| compound | symmetry | case | theory | result |
|---|---|---|---|---|
| rhombohedral Hf2PtNiGe2 | R3m | lattice fixed to that of Ti2PtNiGe2 | r²SCAN | mean distance to the nearest neighbour 2.457 Å; mean distance from the Hf site to its first shell of neighbours 2.656 Å |
| Hf4Mo | R-3m | on the lattice of Ta4Mo | r²SCAN | mean distance to the nearest neighbour 2.669 Å; mean distance from the Hf site to its first shell of neighbours 2.952 Å |
| orthorhombic ScAgHfS4 | Imma | lattice fixed to that of ScAgHfSe4 | r²SCAN | mean distance to the nearest neighbour 2.619 Å; mean distance from the S site to its 4 nearest neighbours 2.663 Å |
| VWSi2C4 | P3m1 | on the lattice of NbWSi2C4 | r²SCAN | mean distance to the nearest neighbour 1.945 Å; mean distance from the V site to its 4 nearest neighbours 1.980 Å |
| tetragonal Co3Sn2 | P4/mmm | lattice fixed to that of Co3Ga2 | r²SCAN | mean distance to the nearest neighbour 2.452 Å; mean distance from the Sn site to its 8 nearest neighbours 2.502 Å |
| BaLuP2O8 | P-3m1 | +2% biaxial strain in the (0001) plane, other dimensions held | r²SCAN | mean distance to the nearest neighbour 1.708 Å; shortest distance from Lu to its first shell of neighbours 2.194 Å; longest distance from Lu to its first shell of neighbours 2.194 Å |
| hexagonal YNiIn | P-62m | ε_biax = +3% in the (10-10) plane, all other strains zero | r²SCAN | mean distance to the nearest neighbour 2.834 Å; shortest distance from Y to its first shell of neighbours 2.965 Å; longest distance from Y to its first shell of neighbours 3.351 Å |
| monoclinic Bi3SbV4O16 | P2 | ε_biax = +1.6% in the (100) plane, all other strains zero | r²SCAN | mean distance to the nearest neighbour 1.820 Å; shortest distance from V to its first shell of neighbours 1.661 Å; longest distance from V to its first shell of neighbours 1.826 Å |
| trigonal Cd4HgZnTe6 | P3m1 | under uniaxial strain of +3% in the [0001] direction, other dimensions fixed | HSE06 | mean distance to the nearest neighbour 2.822 Å; shortest distance from Te to its first shell of neighbours 2.717 Å; longest distance from Te to its first shell of neighbours 2.896 Å |
| triclinic Mg4Cd4Te3SSe4 | P1 | lattice fixed to that of Mg4Pb4Te3SSe4 | r²SCAN | mean distance to the nearest neighbour 2.647 Å; mean distance from the Cd site to its 6 nearest neighbours 3.066 Å |
| NiNO2F6 | Cmmm | on the lattice of PtNO2F6 | r2SCAN+D3(BJ) | mean distance to the nearest neighbour 1.576 Å; mean distance from the Ni site to its 6 nearest neighbours 1.768 Å |
| Li6WO6 | R-3 | on the lattice of Li6UO6 | GGA-PBEsol | mean distance to the nearest neighbour 1.980 Å; mean distance from the W site to its 6 nearest neighbours 1.955 Å |
| tetragonal TaRe2Ga | P4/mmm | lattice fixed to that of TaMn2Ga | r²SCAN | mean distance to the nearest neighbour 2.638 Å; mean distance from the Re site to its 14 nearest neighbours 2.808 Å |
| rhombohedral Fe2AsI | R3m | lattice fixed to that of Fe2AsBr | GGA-PBEsol | mean distance to the nearest neighbour 2.321 Å; mean distance from the I site to its 4 nearest neighbours 2.477 Å |
| monoclinic HgSnSe | P2_1/m | lattice fixed to that of HgGeSe | GGA-PBEsol | mean distance to the nearest neighbour 2.797 Å; mean distance from the Sn site to its 6 nearest neighbours 2.835 Å |
| tetragonal Y12AlSn3 | P4/mmm | sheared by +2.25% between the [110] and [001] axes | r²SCAN | mean distance to the nearest neighbour 3.374 Å; shortest distance from Y to its first shell of neighbours 3.348 Å; longest distance from Y to its first shell of neighbours 3.459 Å |